ZnWN₂ [#194], substitutional rhenium impurity at the tungsten site, assuming phase equilibrium with the bulk decomposition products by r²SCAN with HSE06 band edges (remark: further charges may be stable) → defect formation enthalpy with the Fermi energy at midgap 2.31 eV
benzene chromium tricarbonyl [#11], substitutional fluorine impurity at the oxygen site, Wyckoff position 4f (0.43, 0.06, 0.28), chemical potentials set by the host's decomposition products by r²SCAN+rVV10 with HSE06 band edges → defect formation enthalpy with the Fermi energy at midgap 3.37 eV
ordered Mg₀.₂₅Zn₀.₇₅O [#31], substitutional fluorine impurity at the oxygen site, Wyckoff 2a (0, 0.83, 0.12), at the chemical potential limit that most favors the defect by r²SCAN with HSE06 band edges → defect formation enthalpy with the Fermi energy at midgap -0.30 eV
hafnium disulfide [#166], substitutional scandium impurity at the hafnium site, at the defect's most favorable μ limit by r²SCAN+rVV10 with HSE06 band edges → defect formation enthalpy with the Fermi energy at midgap 0.47 eV
CaTi₂O₅ [#55], calcium-on-titanium antisite, Wyckoff site 4h, x = 0.12, y = 0.64, z = 0.5, growth conditions giving the lowest defect formation energy by r²SCAN with HSE06 band edges → defect formation enthalpy with the Fermi energy at midgap 2.80 eV
arsenopyrite-type rhodium diantimonide, substitutional nitrogen impurity at the antimony site, crystallographic site 4e at (0.16, 0.14, 0.83), synthesis conditions most favoring the defect by r²SCAN with HSE06 band edges → defect formation enthalpy with the Fermi energy at midgap 4.36 eV
ullmannite-type BiIrSe, substitutional phosphorus impurity at the selenium site, at the defect's most favorable μ limit by r²SCAN with HSE06 band edges → defect formation enthalpy with the Fermi energy at midgap 0.83 eV
NaCuZrS₃ [#63], copper vacancy, at the defect's most favorable μ limit by r²SCAN with HSE06 band edges → defect formation enthalpy with the Fermi energy at midgap 0.35 eV
lead hydroxyiodide [#62], hydrogen vacancy, assuming phase equilibrium with the bulk decomposition products by r²SCAN with HSE06 band edges (remark: further charges may be stable) → defect formation enthalpy with the Fermi energy at midgap 0.39 eV
CdSb-type zinc monoarsenide, substitutional sulfur impurity at the arsenic site, at the defect's most favorable μ limit by r²SCAN with HSE06 band edges → defect formation enthalpy with the Fermi energy at midgap 1.64 eV
ordered Ge₀.₁₈₇₅Si₀.₈₁₂₅ [#1], substitutional gallium impurity at the germanium site, Wyckoff 1a (0.5, 0.82, 0.06), at the chemical potential limit that most favors the defect by r²SCAN with HSE06 band edges → defect formation enthalpy with the Fermi energy at midgap 0.34 eV
MgCN2 [P63/mmc], P on N's site, in the growth that favours it most by r²SCAN with HSE06 band edges (remark: further charges may be stable) → defect formation enthalpy with the Fermi energy at midgap 4.37 eV